compound; space group; case; method; lowest zone-center optical phonon frequency (negative if imaginary) [1/cm]
Au2Cu3NiSn2; Amm2; -; GGA-PBEsol; 38.43
Ga4AlAs5; I-4; +1.5% biaxial strain in the (001) plane; GFN1-xTB (tight binding); 73.31
Sc2Hf2Pd9Pt3; C2/m; -; PET-OMat-S (machine-learned potential); 80.88
LiNbIrGa; F-43m; -; r²SCAN; 181.5